First-principles data

| formula | space group | case | functional | remark | result |
|---|---|---|---|---|---|
| gaseous RuO2Br⁺ | - | cation of: bromodioxoruthenium | ωB97M-V//ωB97X-D3(BJ) | a ground state's spin is unsure | lowest-energy spin multiplicity 3 |
| TiGeSb | P4/nmm, tetragonal | after r2SCAN structural relaxation | LAK + Boltzmann transport with a constant mean free path | the same calculation in r2SCAN missed its lab check; so anisotropic that a polycrystal's value can lie far from the mean | single-band carrier concentration at 295 K from the absolute value of the mean RH 1.85 ×10²² cm⁻³; μH/λ at 295 K (mean free path λ in nm) 2.00 cm2/V·s |
| beta-gallium oxide | - | Va_O–Va_O complex, 3-fold Ga-coordinated O site (mean distance 1.87 Å) and 3-fold Ga-coordinated O site (mean distance 1.87 Å), total magnetic moment 1 μB for q = +1 and 0 μB for q = 0, metastable configuration for q = +1 | HISS | one charge is never the lowest (negative U); such values missed their lab check | vertical luminescence energy for conduction-band electron capture, initial defect charge +1 1.20 eV; vertical defect-to-conduction-band transition energy, initial charge 0 4.18 eV |
| freestanding (110) film of cubic-phase CeO₂ (fluorite, space group Fm-3m) with a thickness of 8 cation layers | - | HF coverage of 2 per 42 Å² on each side | r2SCAN+rVV10 | not checked against measurements; sensitive to the arrangement of H | average net cation charge from Bader analysis in cation layer 7, counted from the termination with the higher vacuum level 2.40 e; average net cation charge from Bader analysis in cation layer 8, counted from the termination with the higher vacuum level 2.41 e |
| 4H-silicon carbide | P6₃mc, hexagonal | C_Si–Hᵢ complex, 4H polytype, charge -1, Cs symmetry, atom: the defect's H, with 1 C as neighbours | DFT (r2SCAN) | - | largest principal self-force constant with all other atoms frozen 23.3 eV/Å²; middle eigenvalue of the on-site force-constant matrix with all other atoms held fixed 6.59 eV/Å²; minimum principal value of the onsite force-constant tensor Φii (all other atoms clamped) 6.41 eV/Å²; H − D isotopic difference in harmonic zero-point vibrational energy (ZPVE) 92 meV |
| decomposition of adsorbed Co(CO)₂(NO) to adsorbed Co(CO)(NO) and adsorbed CO on Al/Co-terminated CoAl(110) | - | - | optB88-vdW//rev-vdW-DF2 | this method puts whole depositions too far uphill | reaction energy with each species adsorbed separately -0.35 eV |
| gas-phase dissociative electron attachment e⁻ + ZnMe(NEtMe) → ZnMe + NEtMe⁻ | - | - | CCSD(T)//ωB97X-D3(BJ) | not checked against measurements | 0 K thermochemical limit for the reaction 2.63 eV |
| diamond cubic silicon | - | Siᵢ, charge 0, atom: Si with 5 Si at 2.35 to 2.48 Å, bonded to the defect's own Si | HSE06 ΔSCF on r2SCAN geometries | such values missed their lab check; one k-point can split like atoms by about 0.3 eV; the frozen core may make Si's shifts 10 to 20% too large | change in silicon 2p binding energy from its perfect-crystal value 0.37 eV |
| Cu(CH3N(CH3)CH2CH(CH2)O)(dmap) adsorbed on Al-terminated θ-CuAl2(001) | - | dmap: 1-dimethylamino-2-propoxide | RPBE//rev-vdW-DF2 | the same calculation in rev-vdW-DF2 missed its lab check; a bond is so stretched that an adsorbate may be little more than its pieces | energy of formation from Cu(s), CH₄(g), H₂O(g), NH₃(g) and H₂(g) 11.18 eV |
| amorphous SiO₂ bearing 4.1 silicon-bound CH₃ groups per square nanometer | - | surface O atom (bonded to Si, and to Al of the adsorbate; 0.5 Å below the adsorbate-free surface's top heavy atom) beside reacted AlEt3 (split into C4H10Al (on O) and C2H5 (on Si)), coverage 0.69 × 10¹⁴ cm⁻² | r2SCAN on r2SCAN+rVV10 geometries | one small patch, and a learned potential made the glass; other products may be lower | ground-state QTAIM charge of O -1.63 e; Bader charge of O with the core hole (hole charge included) -0.91 e |
| BuPO3H2 adsorbed on bare W(110) | - | coverage 0.67 × 10¹⁴ cm⁻², molecular state | vdW-DF2 | at best metastable, as a reacted form is lower in r2SCAN+rVV10 | length of the shortest adsorbate-to-surface O-W bond 2.36 Å |
| HfZrO4 | Pc | vacancy of Hf next to a vacancy of O, polar orthorhombic phase, Hf and Zr in alternate (001) planes, charge -1, spin 1/2, on the O site with 2 Hf and 1 Zr at a mean 2.11 Å, about C1 symmetry, nucleus: Hf with 7 O at 2.06 to 2.25 Å, 3.82 Å from the atom with the most spin | DD-PBE0 on HSE06 geometries | this charge is never the stable one | spin-up minus spin-down electron count in the atom's Voronoi cell 0.003 electrons |
| InGaZnO₄ in a low-density amorphous state at 5.53 g/cm³ | - | O atom (bonded to 3 In; 3.24 Å from the defect) at an O vacancy holding one H (charge -1; as H on metal; the missing O was bonded to 1 In and 2 Zn; nearest metals Zn at 1.2 Å, In at 1.9 Å, Zn at 2.1 Å, Ga at 3.1 Å and Zn at 3.7 Å) | HSE06 on r2SCAN geometries | such values missed their lab check; a learned potential made the glass; metals trap two of the electrons, and in HSE06 such forms are almost never as stable as charge +1; includes a lasting rearrangement of the glass | nuclear quadrupole coupling constant C_Q of ¹⁷O 2.78 MHz |
| gaseous WH | - | name: tungsten monohydride | binary-encounter-Bethe (BEB) theory on Hartree-Fock orbitals with an ωB97M-V threshold | not checked against measurements; its ionization threshold is unsure; Hartree-Fock's electronic state may differ from DFT's | Maxwell-averaged electron ionisation rate coefficient ⟨σv⟩ at Te = 2 eV 6.9e-16 m³/s; Maxwell-averaged electron ionisation rate coefficient ⟨σv⟩ at Te = 3 eV 4e-15 m³/s; Maxwell-averaged electron ionisation rate coefficient ⟨σv⟩ at Te = 5 eV 1.9e-14 m³/s; Maxwell-averaged electron ionisation rate coefficient ⟨σv⟩ at Te = 10 eV 7.2e-14 m³/s |
| oxygen vacancy in amorphous indium–gallium oxide (In:Ga atomic ratio 2:1) | - | EF at CBM, ½O₂ as reference state, 180-atom structure no. 7 | hybrid DFT (HSE06) | a learned potential made the glass; not checked against measurements | formation energy at the most stable site in charge state +2 1.37 eV; formation energy at the most stable site in charge state 0 2.46 eV |
| CsCl-type LaZn | Pm-3m | r2SCAN structure | DFT (PBEsol) | the lattice has imaginary phonons at 295 K in one or more functionals | resistivity–mean free path product, constant-λ approximation 11.4 ×10⁻¹⁶ Ω m² |
| amorphous Si3N4 with 4.3 NH2 and 4.3 NH per nm² | - | reaction [C4H7O2]* + Hf(NMe2)4 → NMe2* + [C4H7O2]Hf(NMe2)3 (Hf(NMe2)4 = tetrakis(dimethylamido)hafnium) at a full inhibitor layer of butanoic acid (bound by nPrCOOH + NH2* → C4H7O2* + NH3; 4.3 per nm²), less one molecule per cell,, 1.16 nm² cell, gas at 10 Pa | transition-state theory on optB88-vdW//r2SCAN+rVV10 | not checked against measurements; a higher saddle may lie on the way; its edge-sharing tetrahedra may be unusually reactive; one patch of a glass that a learned potential made; the slab has a lower form; with estimated vibrations | log₁₀ of the net reaction rate per surface site (s⁻¹) at 150 °C, side reactions ignored -30.9; log₁₀ of the net reaction rate per surface site (s⁻¹) at 250 °C, side reactions ignored -26.3; log₁₀ of the net reaction rate per surface site (s⁻¹) at 350 °C, side reactions ignored -23.1 |
| the reaction Rh(acac)3* → Rh(acac)2* + acac* on Al/Rh-terminated RhAl(110) | - | acac: acetylacetonate | optB88-vdW//rev-vdW-DF2 | this method puts whole depositions too far uphill | reaction energy with each species adsorbed separately -2.17 eV |
| regular O atom near the a-HfO₂/a-InGaZnO₄ interface | - | 0.1 Å into the amorphous InGaZnO4 from interface 2, total charge +1, reaction: O-H → H on another O, sought towards the channel's middle | hybrid DFT (HSE06) | one path at one site in one model; not checked against measurements | activation energy of the forward reaction 0.93 eV; barrier height for the reverse reaction 0.97 eV; reaction energy -0.04 eV |
| N-doped Σ5 (210)[001] symmetric tilt grain boundary in bcc Mo | - | solute in interstitial positions, 1.13 per nm² of boundary area | DFT (r2SCAN) | - | shortest nitrogen-molybdenum distance 2.10 Å; net Bader charge of the N solute atom -1.55 e; change in grain boundary normal expansion with respect to the clean boundary 0.03 Å |
| CH₃NHCH₂/Ir(111) | - | - | optB88-vdW//rev-vdW-DF2 | the same calculation in rev-vdW-DF2 missed its lab check | reaction energy to form it from the gases CH₄, NH₃ and H₂ 0.57 eV |
| cluster of 6 Mo atoms on the clean β-Mo₂N(001) surface | - | no chemical reaction with the support | r2SCAN+rVV10 | this method missed its lab check; the slab's magnetism may be an artefact | energy of the heaped or upright form less the flat-lying form 0.23 eV |
| wurtzite GaN with Sb on 16.7% of the cation sites | - | stress-free, one quasi-random Ga40Sb8N48 cell, single domain | DFT (PBEsol) | not checked against measurements; the gap is narrow, which makes responses unsure | e33 piezoelectric coefficient 0.09 C m⁻²; e31 piezoelectric coefficient -0.05 C m⁻²; e15 piezoelectric coefficient -0.26 C m⁻²; piezoelectric stress constant e31,f of a clamped thin film -0.08 C m⁻² |
| acetylacetonate adsorbed on Cu(111) | - | 1.41 nm² cell, acac: acetylacetonate | optB88-vdW//rev-vdW-DF2 | not checked against measurements | adlayer formation energy per adsorbate at 0.7 nm⁻², from CH₄(g), H₂O(g) and H₂(g) 4.73 eV; adlayer formation energy per adsorbate at 1.4 nm⁻², from CH₄(g), H₂O(g) and H₂(g) 4.64 eV; adlayer formation energy per adsorbate at 2.1 nm⁻², from CH₄(g), H₂O(g) and H₂(g) 4.64 eV; adlayer formation energy per adsorbate at 2.8 nm⁻², from CH₄(g), H₂O(g) and H₂(g) 4.64 eV; adlayer formation energy per adsorbate at 3.5 nm⁻², from CH₄(g), H₂O(g) and H₂(g) 4.73 eV; adlayer formation energy per adsorbate at 4.3 nm⁻², from CH₄(g), H₂O(g) and H₂(g) 4.90 eV |